RbCrSe2 (space group R3m) by HSE06 hybrid DFT -> atomic volume 25 Å³ per atom
Cr$_{5}$MnTa$_{6}$ (space group Immm, #71) by r2SCAN meta-GGA -> atomic volume 15 Å³ per atom